Computed values

formula, symmetry, case, theory, result
LuGe2, No. 65, +1% (100) biaxial strain, optB86b-vdW, electronic DOS in a window of about ±0.2 eV centered on the Fermi energy 0.399 states/eV per atom
CuSe, No. 216, -, PBEsol, electronic DOS in a window of about ±0.2 eV centered on the Fermi energy 0.781 states/eV per atom; mean Fermi velocity ⟨vF⟩ 5.447 10⁵ m/s; Voigt–Reuss–Hill shear modulus 9.95 GPa; Hill Young's modulus EH 28.68 GPa; C11 87.13 GPa; C12 77.47 GPa